First-principles data

HSE06 hybrid DFT run on MgLaIrGe2 (space group I-4m2), +3.6% uniaxial strain along [001], other dimensions held finished: theoretical energy band gap = 0.0 eV